Computed values

Formula, System, Functional, Remark, Mean optical permittivity
HfO2 with the monoclinic P21/c structure and dual cation substitution by La (12.5%) and Nb (12.5%), "stress-free, one quasi-random Hf24La4Nb4O64 cell", r²SCAN, not checked against measurements, 4.73
La/Nb co-doped tetragonal Hf0.5Zr0.5O2 (P42/nmc) with 12.5% La and 12.5% Nb on the cation sites, "stress-free, one quasi-random Hf12Zr12La4Nb4O64 cell", r²SCAN, "not checked against measurements; the tetragonal cell is distorted, and is tetragonal only on average", 4.96
"P21/c monoclinic HfO2 doped with Zr on 50% of cation sites, dopants filling adjacent cation planes in turn, planes normal to b of the polar phase", "stress-free, Hf16Zr16O64 cell", HSE06, not checked against measurements, 4.39
"Hf0.5Zr0.5O2 in the tetragonal P42/nmc structure with Lu replacing 6.25% of the cations, charge-balanced by vacancies on 1.56% of the O sites", "clamped to the polar phase's (111) plane at -2% biaxial strain, in its own lowest orientation, one quasi-random Hf15Zr15Lu2O63 cell", LDA, not checked against measurements, 5.33
Hf0.5Zr0.5O2 with the monoclinic P21/c structure and dual cation substitution by Al (12.5%) and Ta (12.5%), "stress-free, one quasi-random Hf12Zr12Al4Ta4O64 cell", PBEsol, not checked against measurements, 5.10
"ZrO2:Ca (Pca2₁, 3.12% cation-site substitution, 1.56% of O sites vacant for charge balance)", "stress-free, one quasi-random Zr31CaO63 cell", HSE06, not checked against measurements, 4.62
"Bi-doped m-ZrO2 (P21/c), 12.5 cat% Bi, with 3.12% compensating O vacancies", "stress-free, one quasi-random Zr28Bi4O62 cell", r2SCAN+rVV10, not checked against measurements; the monoclinic phase is strongly distorted, 5.00
"cation-anion co-doped m-ZrO2 (P21/c), Ga on 12.5% of cation sites, F on 6.25% of anion sites", "stress-free, one quasi-random Zr28Ga4O60F4 cell", r2SCAN+rVV10, not checked against measurements, 4.65
HfO2 in the monoclinic P21/c phase with cation-site fractions of 3.12% La and 3.12% Gd and a compensating O-site vacancy fraction of 1.56%, "stress-free, one quasi-random Hf30LaGdO63 cell", PBEsol, not checked against measurements, 4.92
"HfO2:Nd (Pca2₁, 18.8% cation-site substitution, 4.69% of O sites vacant for charge balance)", "stress-free, one quasi-random Hf26Nd6O61 cell", r²SCAN, not checked against measurements; the polar phase is strongly distorted, 4.58
"Y/Nb co-substituted Pca2₁ Hf0.5Zr0.5O2 (Y on 12.5% of cation sites, Nb on 12.5% of cation sites)", "stress-free, one quasi-random Hf12Zr12Y4Nb4O64 cell", r²SCAN, not checked against measurements, 4.97
ZrO2 in the monoclinic P21/c phase with cation-site fractions of 6.25% Gd and 6.25% Sc and a compensating O-site vacancy fraction of 3.12%, "stress-free, one quasi-random Zr28Gd2Sc2O62 cell", r²SCAN, not checked against measurements, 4.72